Simulation summary

We ran r2SCAN+U on FrFePO$_{4}$·6H$_{2}$O (space group Imm2, no. 44) and found that its mean spins with what they induce (Fe) is 4 μB. When V$_{2}$CoS$_{4}$ (space group C2/m, no. 12) is calculated with DFT-r2SCAN, the mean spins with what they induce (Co) is 2.5 μB and the mean spins with what they induce (V) is 1.75 μB. We ran r2SCAN+U on CuGeTeO$_{6}$ (space group C2/c, no. 15) and found that its mean spins with what they induce (Cu) is 1 μB. We ran DFT-r2SCAN on TlCoCrSe3 (space group P21/m) and found that its mean spins with what they induce (Co) is 2.61 μB and its mean spins with what they induce (Cr) is 2.91 μB.